Relaxed structures from a DFT study of the reaction Si-CH3 + HBr → Si-Br + CH4 of one molecule with one Si-CH3 bond in organosilicate glass (SiCOH) with one methyl group to three Si (modelled as Si30C10O55H30)

They can include metastable forms, forms that only their symmetry keeps from distorting, and reference structures, such as a clean host or a free molecule. Many lattices were held, and may come from another functional. Learned potentials proposed many of the starting structures, and made any amorphous part.

A cell of the film after the reaction, with the volatile product taken out (1 Br, 9 C, 27 H, 55 O and 30 Si atoms), relaxed in r2SCAN+rVV10:
122
Lattice="11.9512 -0.0943 0.067 -0.0942 12.1278 0.0674 0.0664 0.0679 11.9111" pbc="T T T"
Si 2.862 2.215 0.229
O 2.677 5.71 0.241
Si 9.673 11.576 0.299
O 3.103 10.497 0.397
C 7.979 10.92 0.531
O 8.935 3.414 0.647
Si 8.508 4.971 0.683
O 3.57 0.908 0.876
O 9.814 5.908 0.901
H 8.004 9.875 0.855
O 1.91 2.858 1.344
O 0.407 6.735 1.297
H 7.426 11.501 1.276
O 11.645 4.156 1.506
Si 2.815 11.643 1.506
O 1.208 11.888 1.601
O 10.571 11.395 1.657
Si 11.142 5.657 1.799
Si 0.55 3.095 2.147
O 11.608 1.667 2.157
Si 11.865 0.082 2.295
Br 7.169 5.24 2.409
H 4.557 2.053 2.952
H 9.827 8.468 3.109
H 4.489 10.773 3.099
C 3.432 11.049 3.128
O 10.747 5.829 3.348
H 5.518 0.627 3.373
H 6.245 2.238 3.419
H 11.564 8.359 3.433
H 2.86 10.144 3.369
H 8.73 10.811 3.404
C 5.33 1.67 3.625
H 10.741 9.903 3.595
O 0.944 3.5 3.651
C 10.632 8.834 3.756
H 8.19 0.227 3.926
H 3.269 11.765 3.937
O 11.826 11.896 3.945
H 5.211 6.488 4.02
H 7.133 10.878 4.161
C 8.153 11.28 4.202
O 2.809 4.958 4.795
Si 10.666 5.548 4.94
Si 1.37 4.254 5.01
C 5.248 6.379 5.107
O 10.905 1.89 5.171
Si 11.542 0.402 5.318
O 9.745 4.252 5.26
Si 4.907 1.961 5.386
O 0.229 5.339 5.389
H 6.292 6.244 5.407
H 4.892 7.316 5.546
Si 10.301 8.46 5.521
O 4.962 3.569 5.606
Si 4.193 4.992 5.672
O 10.038 6.846 5.676
O 3.435 1.404 5.845
Si 8.859 10.958 5.877
O 8.425 2.074 5.975
Si 9.859 2.816 5.996
O 0.945 0.583 6.127
O 9.033 9.34 6.105
O 10.358 11.578 6.077
O 1.494 3.174 6.209
H 4.314 9.318 6.248
O 5.971 1.209 6.356
O 11.62 8.831 6.399
Si 2.031 1.694 6.589
Si 7.48 1.146 6.922
O 7.902 11.723 6.967
O 3.768 5.165 7.224
C 4.507 9.63 7.279
H 4.426 10.723 7.305
O 10.378 2.989 7.516
H 5.537 9.362 7.534
Si 0.171 9.035 7.852
O 1.784 9.094 7.851
O 1.378 5.872 8.146
H 6.018 6.507 8.129
O 2.185 1.611 8.2
O 7.54 1.753 8.405
Si 2.967 5.807 8.442
H 7.771 6.375 8.384
Si 3.289 8.894 8.435
O 11.513 10.258 8.627
O 3.523 7.303 8.712
O 11.59 7.67 8.776
C 6.811 6.561 8.879
Si 10.797 3.538 8.971
O 10.866 5.157 8.961
Si 0.134 6.287 9.105
H 5.287 0.279 9.163
H 4.268 1.716 9.243
O 0.32 3.111 9.315
H 6.835 7.58 9.281
Si 1.209 1.777 9.488
O 0.19 0.537 9.583
O 6.408 3.842 9.612
C 5.114 1.211 9.711
Si 6.637 2.227 9.68
O 3.2 4.863 9.729
O 3.405 9.622 9.887
Si 11.755 11.016 10.028
O 9.719 3.07 10.061
Si 6.563 5.345 10.226
O 0.625 6.284 10.648
H 4.849 0.936 10.734
O 1.061 10.466 10.732
O 2.094 1.858 10.825
O 7.54 1.934 11.006
O 10.452 10.881 10.965
Si 3.803 4.954 11.229
O 7.849 5.45 11.227
O 5.249 5.665 11.157
Si 2.421 9.727 11.162
Si 9.049 2.389 11.36
H 7.492 11.038 11.499
O 2.055 8.263 11.722
O 9.881 1.109 11.829
O 4.001 3.437 11.776
Si 1.481 6.781 11.928

A cell of the film after the reaction, with the volatile product taken out (1 Br, 9 C, 27 H, 55 O and 30 Si atoms), relaxed in r2SCAN+rVV10:
122
Lattice="11.9512 -0.0943 0.067 -0.0942 12.1278 0.0674 0.0664 0.0679 11.9111" pbc="T T T"
O 9.718 0.992 0.093
Si 1.339 6.658 0.174
Si 2.782 2.166 0.377
O 2.611 5.666 0.395
Si 9.588 11.525 0.462
O 3.018 10.444 0.551
C 7.899 10.86 0.709
O 8.847 3.37 0.806
Si 8.432 4.932 0.816
O 3.489 0.859 1.027
O 9.745 5.86 1.029
H 7.931 9.82 1.05
H 7.343 11.448 1.445
O 1.828 2.814 1.489
O 0.334 6.679 1.457
O 11.56 4.101 1.661
Si 2.744 11.591 1.662
O 10.502 11.337 1.807
O 1.139 11.831 1.777
Si 11.061 5.605 1.945
O 11.534 1.612 2.308
Si 0.47 3.043 2.297
Si 11.789 0.027 2.454
Br 7.085 5.246 2.529
H 4.501 2.009 3.1
H 4.451 10.742 3.229
H 9.754 8.424 3.26
C 3.388 10.996 3.273
H 5.461 0.586 3.534
O 10.65 5.777 3.491
H 2.839 10.077 3.511
H 6.183 2.2 3.59
H 11.487 8.303 3.598
H 8.671 10.774 3.555
C 5.266 1.629 3.784
O 0.867 3.446 3.801
H 10.673 9.851 3.757
C 10.556 8.783 3.914
H 8.115 0.184 4.079
H 3.221 11.702 4.091
O 11.736 11.846 4.105
H 5.105 6.468 4.178
H 7.065 10.828 4.294
C 8.081 11.236 4.349
O 2.718 4.917 4.95
Si 10.57 5.496 5.084
Si 1.282 4.206 5.161
O 10.816 1.84 5.328
C 5.162 6.338 5.261
O 9.652 4.199 5.407
Si 11.454 0.353 5.477
Si 4.823 1.92 5.539
O 0.134 5.288 5.532
H 6.21 6.183 5.536
H 4.829 7.271 5.726
Si 10.208 8.404 5.676
O 4.872 3.528 5.757
Si 4.104 4.951 5.823
O 9.937 6.79 5.82
O 3.347 1.362 5.987
Si 8.774 10.909 6.029
O 8.334 2.023 6.128
Si 9.768 2.766 6.15
O 10.272 11.528 6.24
O 0.859 0.538 6.282
O 8.941 9.29 6.254
O 1.407 3.129 6.362
H 4.219 9.289 6.399
O 5.879 1.17 6.521
O 11.521 8.762 6.566
Si 1.947 1.649 6.738
Si 7.391 1.095 7.077
O 7.808 11.67 7.112
O 3.679 5.125 7.375
C 4.409 9.597 7.431
H 4.316 10.689 7.463
O 10.285 2.943 7.671
H 5.442 9.34 7.686
Si 0.078 8.975 8.016
O 1.69 9.033 8.001
H 5.949 6.433 8.249
O 2.107 1.561 8.348
O 1.294 5.83 8.306
H 7.699 6.314 8.521
O 7.464 1.693 8.563
Si 2.883 5.765 8.596
Si 3.196 8.85 8.586
O 11.426 10.203 8.787
O 3.444 7.261 8.864
C 6.733 6.498 9.007
O 11.501 7.617 8.955
Si 10.712 3.484 9.127
O 10.783 5.102 9.123
H 5.233 0.199 9.343
Si 0.05 6.232 9.271
H 4.195 1.626 9.365
H 6.747 7.519 9.401
O 0.239 3.057 9.46
Si 1.13 1.725 9.636
O 0.111 0.484 9.732
O 6.318 3.784 9.746
Si 6.554 2.171 9.831
C 5.039 1.145 9.862
O 3.122 4.821 9.882
O 3.303 9.583 10.035
O 9.643 3.009 10.223
Si 11.666 10.967 10.185
Si 6.486 5.286 10.359
O 0.547 6.217 10.812
H 4.757 0.892 10.886
O 0.962 10.418 10.904
O 2.016 1.806 10.973
O 10.355 10.843 11.113
O 7.453 1.891 11.163
O 7.781 5.386 11.348
O 5.18 5.609 11.302
Si 2.327 9.679 11.317
Si 3.731 4.906 11.38
Si 8.962 2.341 11.523
H 7.41 10.958 11.677
O 3.923 3.386 11.924
O 1.968 8.21 11.869

A cell of the film after the gas was taken out (10 C, 30 H, 55 O and 30 Si atoms), relaxed in r2SCAN+rVV10:
125
Lattice="11.9512 -0.0943 0.067 -0.0942 12.1278 0.0674 0.0664 0.0679 11.9111" pbc="T T T"
O 2.654 5.886 0.13
Si 2.792 2.388 0.198
Si 9.564 11.748 0.291
O 3.016 10.655 0.406
O 8.805 3.615 0.607
Si 8.415 5.201 0.622
C 7.883 11.076 0.583
O 3.51 1.079 0.83
O 9.789 6.075 0.822
H 7.924 10.036 0.922
O 1.876 3.037 1.344
O 0.39 6.857 1.274
H 7.338 11.663 1.328
O 11.583 4.293 1.473
Si 2.788 11.82 1.507
O 10.539 11.54 1.591
Si 11.089 5.803 1.739
O 1.187 12.037 1.673
H 6.319 4.97 1.842
C 7.25 5.525 2.001
O 11.56 1.809 2.103
Si 0.491 3.241 2.118
H 7.002 6.588 2.069
Si 11.804 0.227 2.275
H 7.681 5.21 2.959
H 4.601 11.107 3.02
H 4.325 2.6 3.065
H 9.777 8.621 3.059
C 3.521 11.267 3.094
H 5.315 1.144 3.231
O 10.673 5.968 3.293
H 3.061 10.304 3.345
H 8.681 11.001 3.348
H 11.506 8.499 3.411
H 6.037 2.734 3.485
C 5.131 2.136 3.644
O 0.854 3.617 3.638
H 10.691 10.048 3.567
C 10.573 8.979 3.721
H 5.452 5.959 3.794
H 8.1 0.39 3.894
H 3.318 11.954 3.92
O 11.694 12.049 3.927
H 7.068 11.02 4.073
C 8.078 11.439 4.145
H 4.779 7.311 4.702
O 2.721 5.058 4.784
C 5.238 6.322 4.802
Si 10.582 5.686 4.885
Si 1.275 4.369 4.998
O 10.803 2.038 5.162
O 9.639 4.397 5.191
Si 11.426 0.545 5.304
H 6.188 6.431 5.336
Si 4.763 2.161 5.445
O 0.133 5.461 5.359
Si 10.21 8.602 5.481
O 9.954 6.985 5.621
Si 4.099 5.178 5.66
O 3.319 1.501 5.845
Si 8.756 11.094 5.826
O 8.317 2.224 5.934
O 4.76 3.716 5.915
Si 9.749 2.974 5.963
O 8.923 9.474 6.037
O 0.825 0.715 6.118
O 10.247 11.717 6.063
O 1.402 3.302 6.208
O 5.876 1.329 6.281
H 4.486 9 6.418
O 11.502 8.988 6.389
Si 1.918 1.813 6.588
Si 7.377 1.276 6.87
O 7.787 11.851 6.906
H 4.295 10.66 7.005
O 3.712 5.737 7.122
C 4.472 9.625 7.316
O 10.253 3.18 7.481
Si 0.082 9.19 7.831
O 1.696 9.249 7.781
H 5.463 9.574 7.778
O 1.287 6.006 8.131
H 5.877 6.73 8.084
O 2.073 1.731 8.197
H 7.64 6.606 8.249
O 7.444 1.865 8.358
Si 2.874 6.046 8.441
Si 3.16 9.077 8.472
O 11.451 10.41 8.634
C 6.705 6.772 8.796
O 11.515 7.823 8.759
Si 10.689 3.696 8.945
H 5.035 0.613 8.962
O 10.768 5.315 8.953
O 3.304 7.521 8.951
Si 0.044 6.435 9.088
H 6.744 7.78 9.221
H 4.141 2.094 9.288
O 0.217 3.263 9.266
Si 1.098 1.931 9.48
O 6.396 4.031 9.493
O 0.077 0.696 9.597
C 4.975 1.48 9.628
Si 6.553 2.411 9.612
O 3.205 4.982 9.613
O 3.217 9.935 9.851
O 9.627 3.198 10.033
Si 11.627 11.178 10.039
Si 6.542 5.527 10.131
H 4.756 1.104 10.63
O 0.551 6.434 10.624
O 1.978 2.041 10.821
O 0.885 10.644 10.832
O 10.277 11.068 10.91
O 7.423 2.113 10.959
Si 3.772 5.105 11.133
O 7.847 5.647 11.092
O 5.232 5.791 11.096
Si 2.286 9.93 11.172
Si 8.928 2.571 11.347
H 7.377 11.174 11.561
O 3.935 3.596 11.715
O 1.979 8.435 11.684
O 9.734 1.286 11.856
Si 1.435 6.941 11.88

A cell of the film with the gas or its products, at a minimum along the reaction's path (1 Br, 10 C, 31 H, 55 O and 30 Si atoms), relaxed in r2SCAN+rVV10:
127
Lattice="12.0529 -0.1665 0.149 -0.1665 11.8521 0.194 0.1479 0.1981 12.4905" pbc="T T T"
O 10.528 0.125 0.318
C 8.471 9.514 0.395
H 9.555 9.635 0.367
H 2.96 4.046 0.45
O 3.809 9.143 0.559
O 4.248 1.264 0.744
Si 2.665 1.64 0.733
Si 8.813 5.416 0.818
H 8.052 10.403 0.874
H 1.325 3.676 1.039
H 10.415 7.237 0.97
H 8.236 8.66 1.034
C 2.384 3.411 1.133
O 5.739 7.412 1.158
O 6.65 2.228 1.267
O 9.303 2.159 1.415
Si 10.162 0.832 1.72
H 2.952 6.295 1.666
C 9.87 6.627 1.698
Si 4.448 8.224 1.739
O 1.883 0.665 1.798
Si 5.47 1.248 1.776
O 8.056 4.403 1.852
Si 7.958 2.813 2.03
H 2.706 3.636 2.155
O 5.886 11.592 2.162
H 10.599 6.076 2.301
C 3.239 7.029 2.426
H 9.322 7.292 2.367
O 11.485 1.234 2.571
O 9.076 11.636 2.712
H 2.332 7.527 2.775
H -0.04 8.063 2.937
O 4.983 9.198 2.931
Si 0.753 0.603 2.955
O 4.933 1.754 3.232
H 3.679 6.485 3.269
Si 5.757 10.522 3.385
O 0.116 10.936 3.447
O 7.869 2.404 3.58
O 7.257 10.127 3.881
C -0.039 8.217 4.019
Si 8.643 10.941 4.096
O 1.32 1.262 4.312
H 0.992 8.133 4.379
O 9.785 9.88 4.504
H 11.422 7.258 4.629
Si 11.418 9.726 4.599
O 4.957 11.271 4.594
Si 4.999 1.024 4.687
H 8.569 7.673 4.7
O 8.606 0.275 4.996
Si 7.859 1.723 5.035
Br 8.893 6.371 5.191
O 3.697 1.417 5.517
O 6.317 1.524 5.491
H 5.838 7.701 5.469
Si 2.087 1.505 5.727
H 1.897 3.96 5.754
O 8.64 2.728 6.003
H 6.087 6.016 5.96
O 11.794 10.09 6.128
H 4.556 6.841 6.326
C 5.643 6.968 6.259
C 1.587 3.135 6.402
H 0.497 3.175 6.508
O 1.73 0.337 6.789
H 11.981 6.613 6.992
H 2.025 3.285 7.393
Si 8.983 3.176 7.505
O 9.813 4.555 7.462
H 0.801 5.498 7.706
Si 11.296 10.104 7.659
C 0.072 6.305 7.819
Si 6.239 7.551 7.898
O 7.75 8.169 7.884
O 10.353 8.823 7.908
O 3.184 10.27 7.945
O 10.459 11.443 7.973
O 9.896 2.032 8.211
Si 1.901 11.214 8.213
O 8.079 0.091 8.339
O 7.6 3.34 8.328
O 5.254 8.745 8.36
O 0.585 10.269 8.434
H 3.609 4.692 8.459
H 0.488 7.057 8.496
Si 9.623 0.492 8.636
Si 10.532 5.488 8.605
Si 9.117 8.192 8.746
Si 4.451 9.998 8.929
O 5.359 11.343 8.92
O 6.177 6.332 8.98
O 9.528 6.67 9.094
H 3.079 6.193 9.234
O 2.424 0.23 9.349
C 3.574 5.232 9.412
Si 6.698 11.891 9.628
Si 7.189 3.045 9.874
O 10.746 4.528 9.889
O 6.652 1.529 10.026
Si 5.286 5.469 10.032
H 2.958 4.649 10.104
O 8.94 9.097 10.077
O 9.829 0.368 10.244
O 6.004 4.036 10.287
O 3.95 9.643 10.42
O 0.25 0.371 10.662
H 1.321 8.015 10.68
O 8.514 3.267 10.781
O 7.099 10.895 10.823
Si 1.839 0.258 10.859
Si 10.028 3.757 11.104
O 6.711 8.372 11.244
Si 7.86 9.525 11.229
Si 10.939 0.865 11.311
O 10.976 2.476 11.388
O 5.278 6.221 11.486
H 2.538 7.035 11.524
C 1.945 7.953 11.578
O 2.329 1.542 11.7
Si 3.016 9.443 11.727
O 2.075 10.768 11.855
Si 6.423 7.111 12.207
O 9.966 4.757 12.362
O 7.803 6.294 12.396
H 1.274 7.874 12.441

A cell of the film with the gas or its products, at a minimum along the reaction's path (1 Br, 10 C, 31 H, 55 O and 30 Si atoms), relaxed in r2SCAN+rVV10:
127
Lattice="12.0529 -0.1665 0.149 -0.1665 11.8521 0.194 0.1479 0.1981 12.4905" pbc="T T T"
O 10.546 0.135 0.311
H 2.815 4.048 0.42
O 3.812 9.136 0.56
O 4.253 1.346 0.739
Si 2.651 1.628 0.705
Si 8.858 5.435 0.82
H 8.286 10.361 0.787
H 10.517 7.201 0.932
H 8.474 8.614 0.874
H 1.197 3.589 0.991
C 2.267 3.383 1.097
O 5.736 7.42 1.21
O 6.684 2.253 1.259
O 9.344 2.177 1.422
Si 10.17 0.824 1.718
H 2.891 6.341 1.719
C 9.958 6.623 1.676
O 1.893 0.617 1.756
Si 5.478 1.3 1.767
Si 4.438 8.24 1.766
O 8.112 4.422 1.865
Si 7.994 2.829 2.029
H 2.567 3.626 2.122
O 5.854 11.628 2.148
H 10.68 6.047 2.265
H 9.451 7.312 2.353
C 3.212 7.07 2.469
O 11.496 1.172 2.585
O 9.038 11.645 2.677
H 2.328 7.6 2.832
Si 0.774 0.528 2.925
O 4.946 9.242 2.944
O 4.956 1.817 3.224
H 11.949 7.774 3.187
H 3.65 6.519 3.309
Si 5.728 10.566 3.38
O 0.145 10.85 3.391
O 7.889 2.426 3.578
O 7.222 10.169 3.874
Si 8.622 10.954 4.073
O 1.359 1.171 4.281
C 11.884 7.975 4.259
O 9.773 9.906 4.469
H 0.815 7.957 4.553
Si 11.392 9.71 4.577
O 4.929 11.327 4.584
Si 5.005 1.082 4.678
Br 8.417 6.152 4.745
H 11.168 7.269 4.69
O 8.612 0.289 4.979
Si 7.873 1.74 5.03
O 3.706 1.498 5.504
O 6.329 1.555 5.487
H 5.605 7.646 5.506
Si 2.092 1.463 5.702
H 1.728 3.895 5.739
H 8.322 7.043 5.865
O 8.664 2.727 6.005
H 5.769 5.966 6.043
O 11.777 10.155 6.086
C 5.434 6.961 6.342
C 1.485 3.05 6.391
H 0.397 3.02 6.518
H 4.352 6.923 6.523
O 1.81 0.26 6.745
H 12.03 6.589 6.961
H 1.932 3.228 7.374
Si 9.004 3.196 7.497
O 9.842 4.572 7.465
Si 11.296 10.11 7.618
H 0.851 5.482 7.682
O 7.811 7.965 7.678
C 0.125 6.293 7.792
O 10.345 8.818 7.813
Si 6.232 7.545 7.889
O 3.223 10.195 7.959
O 10.463 11.435 7.999
O 9.903 2.041 8.211
Si 1.931 11.147 8.185
O 8.073 0.109 8.345
O 7.619 3.373 8.32
O 5.461 8.87 8.393
O 0.596 10.221 8.378
H 3.637 4.702 8.497
H 0.55 7.052 8.457
Si 9.622 0.502 8.638
Si 10.589 5.486 8.598
Si 9.117 8.155 8.638
O 6.176 6.387 9.03
Si 4.505 10.023 8.95
O 5.324 11.425 8.957
O 9.602 6.685 9.091
O 2.422 0.175 9.319
H 3.086 6.195 9.274
Si 6.862 0.08 9.447
C 3.594 5.241 9.45
Si 7.223 3.081 9.87
O 10.81 4.539 9.888
O 8.796 9.108 9.896
O 6.684 1.569 10.042
H 2.982 4.65 10.14
Si 5.303 5.495 10.074
O 9.828 0.381 10.247
O 6.043 4.071 10.298
O 3.998 9.61 10.423
O 0.253 0.351 10.647
H 1.394 7.938 10.647
Si 1.843 0.216 10.831
O 8.557 3.297 10.761
O 7.08 10.914 10.825
Si 10.071 3.77 11.094
Si 7.853 9.532 11.165
Si 10.954 0.868 11.303
O 6.702 8.395 11.3
O 11.008 2.48 11.379
O 5.298 6.228 11.535
H 2.593 6.993 11.556
C 1.99 7.906 11.566
O 2.357 1.495 11.665
Si 3.04 9.411 11.716
O 2.07 10.718 11.817
O 9.992 4.772 12.348
Si 6.435 7.13 12.261
O 7.826 6.326 12.434
H 1.294 7.844 12.409
H 9.866 9.799 12.588
C 8.79 9.685 12.729

A cell of the film with the gas or its products, at a minimum along the reaction's path (1 Br, 10 C, 31 H, 55 O and 30 Si atoms), relaxed in r2SCAN+rVV10:
127
Lattice="12.0529 -0.1665 0.149 -0.1665 11.8521 0.194 0.1479 0.1981 12.4905" pbc="T T T"
O 10.196 0.094 0.187
H 2.834 3.958 0.534
O 3.661 9.128 0.508
C 8.226 9.447 0.515
O 4.058 1.115 0.61
H 9.299 9.637 0.563
Si 2.493 1.553 0.719
Si 8.553 5.38 0.674
H 7.719 10.274 1.016
O 6.499 2.023 1.087
O 5.572 7.383 1.063
H 8.009 8.537 1.076
C 2.28 3.306 1.22
H 1.224 3.598 1.188
H 10.085 7.215 1.276
O 9.146 2.162 1.395
H 2.73 6.301 1.501
Si 9.933 0.775 1.625
Si 5.288 1.108 1.633
O 7.692 4.317 1.563
Si 4.282 8.176 1.677
O 1.737 0.541 1.777
C 9.483 6.469 1.801
Si 7.717 2.751 1.872
O 5.673 11.455 2.08
H 2.66 3.481 2.231
C 3.053 6.969 2.306
O 11.308 1.078 2.428
H 10.168 5.834 2.372
H 8.84 6.984 2.521
H 2.17 7.467 2.717
O 8.836 11.615 2.655
Si 0.558 0.479 2.88
O 4.824 9.097 2.915
O 4.75 1.691 3.059
H 3.497 6.355 3.095
O 7.565 2.467 3.446
Si 5.539 10.458 3.36
O -0.061 10.797 3.398
O 7.037 10.169 3.929
Si 8.408 11.015 4.088
Br 11.531 7.639 4.173
O 1.027 1.162 4.259
Si 4.755 1.016 4.541
O 4.686 11.25 4.507
Si 11.171 9.748 4.627
O 9.579 10.033 4.595
O 8.388 0.412 4.915
Si 7.579 1.826 4.917
H 2.447 8.938 4.871
H 2.529 7.2 5.25
O 3.443 1.473 5.318
O 6.048 1.543 5.366
H 6.183 7.771 5.414
Si 1.85 1.499 5.622
H 1.507 3.938 5.553
C 2.623 8.206 5.662
O 8.299 2.89 5.871
H 6.941 6.261 5.947
H 5.176 6.416 5.958
C 6.112 6.953 6.138
H 3.62 8.359 6.07
O 11.687 10.029 6.118
C 1.309 3.128 6.262
H 0.232 3.108 6.465
H 1.886 8.345 6.454
O 1.606 0.357 6.741
H 11.844 6.659 6.985
H 1.822 3.355 7.202
O 9.563 4.66 7.348
Si 8.758 3.261 7.365
H 0.608 5.45 7.596
Si 11.197 10.128 7.658
O 9.72 2.078 7.933
C 11.964 6.108 7.922
Si 6.22 7.568 7.866
O 3.09 10.346 7.928
O 10.364 11.493 7.853
O 10.261 8.87 8.001
O 7.646 8.332 8.073
O 7.961 0.095 8.243
O 5.042 8.64 8.192
Si 1.796 11.269 8.185
O 7.437 3.361 8.29
H 3.551 4.648 8.306
O 0.489 10.315 8.417
Si 9.498 0.564 8.462
Si 10.352 5.485 8.53
H 0.362 6.952 8.505
O 6.106 6.311 8.899
Si 9.046 8.237 8.868
Si 4.34 9.914 8.873
O 5.326 11.194 8.931
H 3.001 6.171 9.022
O 9.41 6.683 9.101
C 3.483 5.213 9.242
O 2.261 0.314 9.315
Si 6.632 11.86 9.588
Si 7.036 3.024 9.827
O 10.543 4.443 9.755
O 6.489 1.506 9.928
H 2.84 4.65 9.928
Si 5.168 5.466 9.927
O 9.722 0.505 10.063
O 5.875 4.039 10.263
O 8.937 9.064 10.253
O 3.81 9.527 10.347
O 8.366 3.192 10.742
H 1.106 8.064 10.659
O 12.123 0.142 10.813
Si 1.668 0.262 10.822
O 7.133 10.96 10.823
Si 9.871 3.733 11.031
Si 10.767 0.877 11.229
O 6.538 8.456 11.172
O 5.094 6.277 11.347
Si 7.758 9.54 11.287
O 10.855 2.487 11.374
H 2.314 7.027 11.445
C 1.751 7.961 11.54
O 2.077 1.55 11.7
Si 2.874 9.414 11.668
O 1.981 10.774 11.77
Si 6.242 7.152 12.083
O 9.787 4.788 12.244
O 7.631 6.335 12.207
H 1.103 7.884 12.419

A cell of the film after the reaction, with the volatile product taken out (1 Br, 9 C, 27 H, 55 O and 30 Si atoms), relaxed in r2SCAN+rVV10:
122
Lattice="12.0529 -0.1665 0.149 -0.1665 11.8521 0.194 0.1479 0.1981 12.4905" pbc="T T T"
O 10.384 0.047 0.401
H 2.917 3.933 0.706
O 3.78 9.096 0.685
C 8.337 9.435 0.664
H 9.413 9.609 0.702
O 4.199 1.117 0.832
Si 2.624 1.52 0.897
Si 8.693 5.346 0.897
H 7.847 10.282 1.149
O 6.626 2.046 1.315
H 1.307 3.542 1.341
O 5.665 7.328 1.251
H 8.11 8.543 1.252
C 2.367 3.272 1.386
H 10.211 7.228 1.377
O 9.28 2.106 1.58
Si 10.085 0.733 1.83
H 2.777 6.313 1.784
O 1.861 0.5 1.942
Si 5.427 1.112 1.856
O 7.888 4.296 1.853
Si 4.395 8.153 1.863
C 9.651 6.486 1.953
Si 7.876 2.717 2.101
O 5.827 11.46 2.282
H 2.731 3.457 2.402
H 10.375 5.883 2.51
C 3.157 6.992 2.554
O 11.446 1.056 2.651
H 9.03 7.009 2.685
O 8.991 11.563 2.849
H 2.309 7.531 2.985
Si 0.705 0.445 3.07
O 4.96 9.087 3.077
O 4.889 1.67 3.293
H 3.611 6.385 3.344
Si 5.687 10.434 3.539
O 0.079 10.765 3.588
O 7.741 2.378 3.665
O 7.181 10.109 4.095
Si 8.56 10.937 4.269
O 1.215 1.121 4.438
Br 11.784 7.6 4.406
O 9.723 9.926 4.744
O 4.843 11.209 4.703
Si 4.913 0.97 4.764
Si 11.323 9.702 4.813
O 8.547 0.313 5.123
Si 7.751 1.734 5.135
O 3.607 1.408 5.564
O 6.217 1.476 5.586
H 6.266 7.748 5.591
Si 2.005 1.45 5.822
H 1.7 3.893 5.754
O 8.486 2.788 6.087
H 6.86 6.151 6.075
H 5.124 6.506 6.135
C 6.121 6.927 6.301
O 11.799 10.02 6.308
C 1.463 3.082 6.45
H 0.379 3.079 6.612
O 1.716 0.308 6.93
H 11.981 6.616 7.199
H 1.943 3.296 7.41
Si 8.9 3.199 7.583
O 9.698 4.602 7.551
H 0.728 5.398 7.814
Si 11.3 10.087 7.847
C 0.037 6.227 7.986
Si 6.308 7.513 8.03
O 3.179 10.258 8.086
O 10.467 11.447 8.067
O 9.85 2.034 8.204
O 7.753 8.25 8.206
O 10.362 8.821 8.157
O 8.072 0.058 8.441
O 5.156 8.598 8.386
Si 1.904 11.205 8.364
O 7.556 3.31 8.473
H 3.639 4.61 8.496
O 0.588 10.268 8.611
Si 9.609 0.508 8.694
Si 10.472 5.443 8.732
H 0.485 6.9 8.724
Si 9.144 8.188 9.02
Si 4.442 9.877 9.037
O 6.198 6.257 9.067
O 5.413 11.174 9.061
H 3.086 6.119 9.24
O 9.522 6.643 9.283
C 3.579 5.162 9.44
O 2.403 0.241 9.492
Si 6.714 11.819 9.754
Si 7.143 2.976 10.009
O 10.652 4.415 9.968
O 6.585 1.461 10.11
H 2.949 4.585 10.126
Si 5.271 5.416 10.107
O 9.824 0.415 10.297
O 5.978 3.989 10.435
O 9.017 9.038 10.391
O 3.934 9.519 10.526
O 0.208 0.302 10.825
H 1.27 7.978 10.82
O 8.468 3.15 10.931
Si 1.803 0.215 10.996
O 7.177 10.891 10.983
Si 9.973 3.689 11.23
Si 10.896 0.829 11.428
O 6.661 8.375 11.36
Si 7.849 9.492 11.446
O 5.209 6.216 11.533
O 10.956 2.439 11.559
H 2.485 6.976 11.642
C 1.903 7.9 11.712
Si 2.996 9.375 11.843
O 2.249 1.496 11.867
O 2.076 10.717 11.951
Si 6.352 7.084 12.283
O 7.731 6.256 12.442
O 9.896 4.732 12.453
H 1.242 7.826 12.582
